According to rev-vdW-DF2, a single V adatom on clean AlN(10-10) (remark: the same calculation in r2SCAN+rVV10 missed its lab check on barriers; assumes that the spin changes freely along the path) has a hopping diffusion barrier in the easiest direction of 0.698 eV and a hopping diffusion barrier in the second easiest direction of 2.099 eV.
According to rev-vdW-DF2, the reaction WH2Cp2(g) + 4 H2(g) → W(s) + 5 C2H4(g) (remark: this method missed its lab check, putting depositions too far uphill) has an electronic reaction energy of -0.40 eV, a reaction free energy with each gas at 1 bar (200 °C) of -0.62 eV, a reaction free energy with each gas at 1 bar (300 °C) of -0.79 eV and a reaction free energy with each gas at 1 bar (400 °C) of -0.95 eV.
According to HSE, the H_i-O_i associate in monoclinic HfO2 (total magnetization (μB): 1 for q = -2, 0 for q = -3, metastable minimum for q = -3) (remark: one charge is never the lowest (negative U); the pair isn't bound at some charges; one vibration describes it poorly; such barriers missed their lab check, and real ones can be far lower) has a classical capture barrier from the configuration-coordinate curves (electron capture at charge -2) of 1.15 eV.
According to harmonic transition-state theory on RPBE//rev-vdW-DF2, the reaction MoO2Br2* → MoO2Br* + Br* on Mo(110) precovered with 14.3 Al per nm² (1.12 nm² cell) (remark: an adsorbed state may be short-lived; it may split as it lands; may be too fast, as any rise to the separated fragments isn't counted) has a log10 of the forward rate constant in s⁻¹ (200 °C) of 10.3, a log10 of the forward rate constant in s⁻¹ (300 °C) of 10.7 and a log10 of the forward rate constant in s⁻¹ (400 °C) of 11.0.
At the LAK on r2SCAN geometries level, an H atom (of a hydroxyl; nearest O at 1.022 and 1.54 Å; its O has Ga at 1.90 Å (which has 4 O), Zn at 2.03 Å (4 O), Zn at 2.15 Å (5 O)) at interstitial H (charge -1; as a hydroxyl; nearest metals Ga at 2.3 Å, Zn at 2.4 Å, Zn at 2.5 Å, Zn at 2.6 Å and In at 2.6 Å) in amorphous InGaZnO4 (cooled at 3 K/ps) (remark: such values missed their lab check, which had only other elements; a learned potential made the glass; it may ionize in a larger cell; metals trap two of the electrons, and in HSE06 such forms are almost never as stable as charge +1) shows a quadrupole coupling C_Q of ²H of 0.136 MHz and a field-gradient asymmetry η of 0.15.
At the HSE level, B on Ga's site next to Li on Ga's site in wurtzite GaN (P63mc) (net spin 1 μB at charge +1 and 0 μB at charge 0, in a metastable form at charge +1) (remark: the same atoms are lower as another defect) shows a transition level above valence band (+1/0) of 0.29 eV and a transition level below conduction band (+1/0) of 2.92 eV.
At the r²SCAN level, near-interfacial V_O defect containing 2 added H atoms, a-ZrO2 on a-Al2O3 (0.1 Å deep in a-Al2O3, measured from interface 1) (remark: one site in one model; includes a wider rearrangement of the stack; a lower structure may be missing; the passivant doesn't stay bonded at the defect; not checked against measurements) shows a binding energy (positive if bound) relative to 2 separate atoms of interstitial H 4.7 Å into the amorphous Al2O3 (Fermi level at the VBM of amorphous ZrO2) of 0.38 eV and a binding energy (positive if bound) relative to 2 separate atoms of interstitial H 4.7 Å into the amorphous Al2O3 (Fermi level at mid-gap of amorphous ZrO2) of 0.38 eV.
According to HSE, the Hf_Si-Vac_N associate in β-Si3N4 (#176) (charge 0, spin 1/2, on the N site with 3 Si at a mean 1.73 Å, about Cs symmetry, nucleus: Si with 3 N at 1.72 to 1.79 Å, 2.66 Å from the atom with the most spin) (remark: the isotropic part lacks core polarization) has a principal ²⁹Si hyperfine value (smallest in size) of -289 MHz, a principal ²⁹Si hyperfine value (middle in size) of -292 MHz and a principal ²⁹Si hyperfine value (largest in size) of -366 MHz.
According to r2SCAN on HSE06 geometries, Cl on O's site next to Ge on Al's site in alpha-Al2O3 (R-3c) (charge +1, spin 1/2, about C1 symmetry, nucleus: Cl with 3 Al at 2.12 to 2.25 Å and 1 Ge at 2.38 Å, part of the defect, 2.38 Å from the atom with the most spin) (remark: this charge is never the stable one) has a quadrupole coupling eQVzz/h of ³⁵Cl of 13.1 MHz and a net spin on the atom (in its Voronoi cell) of 0.067 electrons.
According to RPBE on r2SCAN geometries, chromium hopping between interstitial positions in HfB2 (#191) has a magnetic moment of Cr (in the lowest state) of 1.34 μB.
According to B3LYP-D4/C-PCM, the first intermediate in the aqueous oxidation of the Si-H bond of SiF3-H by peracetic acid with HF (3 further explicit waters, etchant at 1 mol/L, its parts already together, multistep oxidation; at this point: adduct) has a Si-H distance (bond to the leaving group) of 1.469 Å, a Si-O distance (new bond) of 1.744 Å and an angle between the new bond and the bond to the leaving group of 124 degrees.
According to GGA-PBEsol, the band of the C-C stretch of CH bonded to two C and Ru (the higher in wavenumber of 2 such; 2 modes per cell) at the reacting site after the step RuCp2 → Ru(C5H5)* + C5H5* on bare Cu(111) surface (simulation cell of 0.9 nm²) (remark: such values missed their lab check in r2SCAN+rVV10; the product may have lower forms) has a harmonic wavenumber (intensity-weighted mean) of 1352 cm-1.
At the PBE0-D3(BJ)/SMD//B3LYP-D4 with no outer waters level, the aqueous conversion of [Ce(C2H7O7P2)(H2O)6]²⁺ (square antiprismatic, doublet, ligand bound by 2 phosphoryl O, protonated at alcohol O and phosphoryl O ×3) to [Ce(C2H7O7P2)(H2O)5]²⁺ (capped trigonal prismatic, doublet, ligand bound by 2 phosphoryl O, protonated at alcohol O and phosphoryl O ×3) (balanced by liquid water; ligand, in any protonation state: 1-hydroxyethane-1,1-diphosphonate) (remark: not checked against measurements) shows a standard Gibbs energy change at 25 °C of 2.8 kJ/mol.
At the binary-encounter-Bethe (BEB) theory on G0W0 levels//ωB97X-D3(BJ) level, gaseous Rh(allyl)(CO)2 (name: (allyl)dicarbonylrhodium) (remark: not checked against measurements) shows an electron-impact ionization rate coefficient (Maxwellian electrons, kT = 2 eV) of 9e-16 m³/s, an electron-impact ionization rate coefficient (Maxwellian electrons, kT = 3 eV) of 5.7e-15 m³/s, an electron-impact ionization rate coefficient (Maxwellian electrons, kT = 5 eV) of 3.1e-14 m³/s and an electron-impact ionization rate coefficient (Maxwellian electrons, kT = 10 eV) of 1.5e-13 m³/s.
At the r2SCAN+rVV10 level, EtOH adsorbed on amorphous Ta2O5 with 4.7 OH per nm² (associative (non-dissociative) adsorption at 0.79 nm⁻²) (remark: one small patch, and a learned potential made the glass; the surface is metastable, as it has a lower form) shows a net Bader charge on the adsorbate of 0.08 e and a vacuum level shift on adsorption of -0.09 eV.
According to harmonic transition-state theory on r2SCAN+rVV10//rev-vdW-DF2, the dissociation of adsorbed NH3 into adsorbed NH2 and H on the Rh(211) surface precovered with 1.7 MeCp ligands per nm² (A = 1.78 nm²) (remark: the same calculation in rev-vdW-DF2 missed its lab check on clean surfaces' barriers; the layer has a lower arrangement that the search missed; any barrier to entering the layer is left out; the slab's lower magnetic state isn't used) has a log10 of the reaction probability per collision from the gas (300 °C, if the layer doesn't block it) of -0.9.
At the HSE06 ΔSCF level, an added N atom (bonded to 1 O at 1.51 Å, 1 Ga at 1.93 Å, 1 Zn at 2.14 Å and 1 Hf at 2.34 Å; 0.2 Å into the amorphous HfO2 from the interface) at an O vacancy with added N (charge +1; 0.2 Å into the amorphous HfO2 from the interface) in a stack of amorphous HfO2 on amorphous InGaZn4O7 (remark: atoms' shifts narrowly missed their lab check; one small model of the interface) shows a core-level N 1s binding energy (on a scale that puts the mean O 1s line of the amorphous HfO2 at 531 eV, calibrated to one measured line of each element) of 399.85 eV.
At the BEEF-vdW on rev-vdW-DF2 geometries level, an ordered monolayer of the thiol C11H24OS (R-SH → RS* + ½ H2, R = 11-hydroxyundecyl) on pristine Ag(111) (grafting density 3.97 molecules/nm², 2 per simulation cell) (remark: this kind of calculation missed its lab check; without the metal adatoms that real thiolates bind; such changes were mostly too negative) shows a change in work function on coating of -0.16 eV.
According to rev-vdW-DF2, SiH3Cl on Si-terminated NiSi2(111) with 9.5 Cl atoms per nm² preadsorbed (A = 1.15 nm²) (remark: the surface itself rearranges) has a net Bader charge on the adsorbate of 0.01 e, a work function change on adsorption of -0.04 eV and a highest harmonic wavenumber of the adsorbate of 2200 cm-1.
According to r2SCAN+rVV10 with HSE06 band edges, Al_Pb in galena (PbS) (remark: this method missed its lab check) has a highest stable charge of 1 e and a lowest stable charge of 0.00 e.
At the r²SCAN level, tin hopping between interstitial positions in TaN (#189) (remark: not checked against measurements; may not be converged with the cell's size) shows a solution energy at the highest saddle (against bulk Sn) of 15.15 eV.
According to r2SCAN ΔSCF on r2SCAN+rVV10 geometries, a V atom (in Cl2H2NV; bonded to N and 2 Cl, and to O of the surface) of the adsorbed product of the step O-VCl3* + NH3 → O-VCl2(NH2)* + HCl (earlier: VCl4 binds at O-H and loses Cl as HCl) on α-cristobalite SiO2(101) with 4.9 single silanols per nm² (coverage 0.61 per nm²) (remark: its lab check passed, but had no case like this; its calibration, in a metal, may not carry over; the product may have lower forms; less sure, as electrons probably drifted into a level that the hole pulls down; about the mean of a spin-split line; less sure for a transition metal in a compound) has a core-level V 2p3/2 binding energy (from the vacuum level of the adsorbate-free surface, calibrated to one measured line) of 522.14 eV.
According to HSE06 ΔSCF on r2SCAN+rVV10 geometries, a C atom (bonded to 3 H and N; one of 2 alike) of intact adsorbed SiMe3(NMe2) on bare β-Ga2O3(010) (coverage 0.73 per nm²) (remark: its lab check passed, but had no case like this; the surface is metastable, as it has a lower form) has a core-level C 1s binding energy (from the vacuum level of the adsorbate-free surface, calibrated to one measured line) of 291.65 eV.
At the optB86b-vdW on r2SCAN geometries level, Zn_Zr in ZrB2 (#191) (remark: not checked against measurements; may not be converged with the cell's size) shows a solution energy (against bulk Zn and bulk Zr) of 4.64 eV.